Calculated properties

| crystal | space group | system | theory | result | measured |
|---|---|---|---|---|---|
| hexagonal ordered Cu5Al0.5In0.5 | P-62m | - | SCAN+rVV10 | density of states within about 0.4 eV of the Fermi energy 0.265 states/eV per atom | - |
| cubic Ba4P2S | Fd-3m | - | PBEsol | lowest optical-branch frequency at the BZ center (negative for an imaginary mode) 38.56 cm-1 | - |
| Fe13Ge3 | Pm-3m | +1.5% biaxial strain in the (001) plane | HISS | total magnetic moment per atom 2.25 Bohr magnetons per atom | - |
| monoclinic tin(IV) sulfide | P2_1/c | - | evGW@r²SCAN | calculated E_g 3.46 eV | SnS2 (hexagonal, P-3m1): band gap = 2.3 eV |